Computed values

Crystal & Space group & experiment & Theory & Δn (HSE06) & Refractive index n (HSE06) \\
\hline
orthorhombic GdAgO3 & Pbcm, No. 57 & - & HSE06, on the structure from r²SCAN, of the electrons alone, at long wavelengths & 0.582 & 2.370 \\
monoclinic GdTaO3 & P2_1, No. 4 & - & HSE06, on the structure from r²SCAN, of the electrons alone, at long wavelengths & 0.717 & 2.514 \\
orthorhombic PoO(SeO3) & Pmc2_1, No. 26 & - & HSE06, on the structure from r²SCAN+rVV10, of the electrons alone, at long wavelengths & 0.124 & 2.164 \\
La2Ti4O11 & P21 & - & HSE06, on the structure from r²SCAN, of the electrons alone, at long wavelengths & 0.120 & 2.347 \\
Zr10Ir9AuGe2Sb8 & Cm & - & HSE06, on the structure from r²SCAN+rVV10, of the electrons alone, at long wavelengths & 0.004 & 3.762 \\
monoclinic HfNbONS2 & P2_1, No. 4 & - & HSE06, on the structure from r²SCAN+rVV10, of the electrons alone, at long wavelengths & 0.242 & 2.944 \\
α-Gd2Mo3O12 & - & Gd2Mo3O12 (orthorhombic, Pba2): refractive index = 1.8146 (single crystal, at 1064.2 nm, middle principal value) & HSE06, on the structure from r²SCAN, of the electrons alone, at long wavelengths & 0.049 & 1.970 \\
orthorhombic SrGd2O4 & Pnma, No. 62 & - & HSE06, on the structure from r²SCAN, of the electrons alone, at long wavelengths & 0.054 & 1.964 \\
orthorhombic SiO2 & Immm, No. 71 & SiO2 (amorphous, fused silica glass): refractive index = 1.458 (at 589 nm); SiO2 (quartz, P3121): size of the birefringence = 0.0088 (single crystal, at 1000 nm) & HSE06, on the structure from r²SCAN, of the electrons alone, at long wavelengths & 0.057 & 1.305 \\
GeTe & P63mc & GeTe (R3m): refractive index = 6 & HSE06, on the structure from r²SCAN+rVV10, of the electrons alone, at long wavelengths & 0.966 & 2.761 \\
RbAsP2O7 & C2 & - & HSE06, on the structure from r²SCAN, of the electrons alone, at long wavelengths & 0.143 & 1.569 \\
monoclinic KAsP2O7 & P2_1/c, No. 14 & - & HSE06, on the structure from r²SCAN, of the electrons alone, at long wavelengths & 0.033 & 1.614 \\
triclinic Gd2Ge2O7 & P1, No. 1 & Gd2Ge2O7 (phase not stated): refractive index = 1.922 & HSE06, on the structure from r²SCAN, of the electrons alone, at long wavelengths & 0.016 & 1.878 \\
tetragonal CaSnTe2 & P4/nmm, No. 129 & - & HSE06, on the structure from r²SCAN+rVV10, of the electrons alone, at long wavelengths & 1.551 & 4.271 \\
orthorhombic GdBiFe2O6 & Pmn2_1, No. 31 & - & HSE06, on the structure from r²SCAN, of the electrons alone, at long wavelengths & 0.022 & 2.451 \\
monoclinic YTiNbO6 & P2_1/c, No. 14 & - & HSE06, on the structure from r²SCAN, of the electrons alone, at long wavelengths & 0.102 & 2.146 \\
MgCdZn2P4 & P21 & - & HSE06, on the structure from r²SCAN, of the electrons alone, at long wavelengths & 0.231 & 3.378 \\
rhombohedral NaBO2 & R-3m, No. 166 & NaBO2 (R-3c): refractive index = 1.57 (at 589 nm, middle principal value) & HSE06, on the structure from r²SCAN, of the electrons alone, at long wavelengths & 0.133 & 1.441 \\
orthorhombic ZnSnF4 & Pnna, No. 52 & - & HSE06, on the structure from r²SCAN, of the electrons alone, at long wavelengths & 0.143 & 1.749 \\
K2SrV4O12 & P4/nbm & - & HSE06, on the structure from r²SCAN, of the electrons alone, at long wavelengths & 0.071 & 1.718 \\
triclinic ordered Sn2SiTe0.5SeS2.5 & P1, No. 1 & - & HSE06, on the structure from r²SCAN+rVV10, of the electrons alone, at long wavelengths & 0.131 & 2.849 \\
cubic TiSe3O8 & Ia-3, No. 206 & - & HSE06, on the structure from r²SCAN+rVV10, of the electrons alone, at long wavelengths & 0.000 & 2.151 \\
orthorhombic GeS & Cmcm, No. 63 & GeS (Pnma): refractive index = 3.267 (at 589 nm) & HSE06, on the structure from rev-vdW-DF2, of the electrons alone, at long wavelengths & 1.485 & 4.123 \\
RbLi2ErCl6 & P312 & - & HSE06, on the structure from r²SCAN+rVV10, of the electrons alone, at long wavelengths & 0.081 & 1.555 \\